DFT results

crystal  symmetry  case  method  remark  result  lab value
orthorhombic MoCaO₃  -  antimony replacing calcium (Sb(Ca)), 25% Sb substitution  r2SCAN+SOC  -  average DOS within approximately ±0.4 eV of the Fermi level 0.476 states/eV per atom  -
Al₅NP₃As (100)  Imm2, #44  t_film = 7.5 Å  HSE12s  -  theoretical lowest direct bandgap 1.679 eV  -
CuS₂ (101̄0)  R3̄m, #166  t_film = 8.4 Å  r2SCAN+D3(BJ)-ATM  -  theoretical band gap 0.0 eV  bulk CuS2 (pyrite, Pa-3): band gap = 0 eV (a metal, no gap)
Sb₂AsS₂  C2/m, #12  lead replacing arsenic (Pb(As)), 1 out of 6  vdW-DF-cx  doubtful: it includes the strain energy of another functional's geometry  energy of substitution 0.9 eV  -
Ti₂NbHfO₈  Pmm2, #25  neutral oxygen vacancy (V(O)) (site 6 of 8), pure-element reservoirs, 24-atom supercell  HSE06  doubtful: it includes the strain energy of another functional's geometry  E_f 5.9 eV  -
In₈CuAgNi₂  P422, #89  iron replacing nickel (Fe(Ni)) (site 2 of 2), 1 out of 4  HSE06  doubtful: it includes the strain energy of another functional's geometry  energy of substitution 0.8 eV  -
Ag3Cu4  I4/mmm  -  HSE06  -  theoretical band gap 0.0 eV  -
ScHfIrCu  F-43m  Ti substituting for Hf, 1 in 8  r2SCAN  -  average DOS within approximately ±0.4 eV of the Fermi level 0.616 states/eV per atom  -
Zn₂CdRb₂S₄  C2/m, #12  neutral cadmium vacancy (V(Cd)), pure-element reservoirs, 36-atom supercell  vdW-DF  doubtful: it includes the strain energy of another functional's geometry  E_f 3.2 eV  -
Zr2Ta6Rh  Immm  -  r2SCAN  -  mass density 13.79 g/cm³; average nearest-neighbor distance 2.801 Å; unit cell dimension a 3.338 Å; cell parameter along the b axis 9.897 Å; cell length c 9.996 Å; mean bond length at the Zr site for 14-fold coordination 3.105 Å  -
ordered PbS₀.₆₂₅Se₀.₃₇₅  P2/m, #10  bromine replacing selenium (Br(Se)) (site 1 of 2), 1 out of 6  r2SCAN  -  unit cell dimension a 7.442 Å; cell parameter along the b axis 8.572 Å; cell length c 7.465 Å; average distance from the dopant site to its 6 nearest neighbors 3.199 Å; change in average atomic volume 1.175 %  -
Zn₃Cd₃Mg₂O₈  Pm, #6  -  DD-r2SCANH  -  theoretical maximum bandgap in the neighbourhood of the Fermi energy 2.857 eV; theoretical occupied-unoccupied gap 2.857 eV  -
NbInO₃  R3̄, #148  -  rVV10  -  volume 17 Å³ per atom  -
Sn₃Ru₂Ti₃ (101̄0)  P6̄2m, #189  t_film = 6.3 Å  HSE06  -  vacuum work function 4.3 eV  -
CoPdNi2  I-4m2  (100) surface, 5.4 Å film  HSE06  doubtful: the cells may be in different spin or electronic states, so their differences needn't come from the stated change  average DOS within approximately ±0.2 eV of the Fermi level 0.220 states/eV per atom; spin polarisation near the Fermi level -4.84 %; largest atomic spin magnetic moment 2.414 μ_B  -
ZnCu₂AuY₄ (101̄0)  R3̄m, #166  t_film = 4.3 Å  HSE06  doubtful: it includes the strain energy of another functional's geometry  surface energy γ 1.2 J m⁻²  -